First-principles data

Compound & Symmetry & Method & Static permittivity \\
\hline
LiMoO₆P & P2₁/c & r2SCAN & 9 \\
NaHoSe2 & R-3m & r2SCAN and r2SCAN+rVV10 & 13 \\
C6H14AgClN2O4 & P21/m & r2SCAN and r2SCAN+rVV10 & 4 \\
WZn₂O₄ & C2/c & r2SCAN+U & 20 \\
C2H8B2F6LiNO & Cmcm & r2SCAN and r2SCAN+rVV10 & 3 \\
YTeO3(NO3) & Cmce & r2SCAN and r2SCAN+rVV10 & 9 \\
CoSr₂O₃Cl & P2₁/m & r2SCAN+U and HSE06 & 15 \\
RhCa₄O₆ & R-3c & PBEsol+U & 20 \\
BaGeS₃ & P2₁/c & r2SCAN and r2SCAN+rVV10 & 14 \\
SrMnF6 & R-3 & r2SCAN+U and HSE06 & 6 \\
Ca₃AsBr₃ & Pm-3m & r2SCAN and r2SCAN+rVV10 & 10 \\
YWN3 & Pmc21 & r2SCAN & 23 \\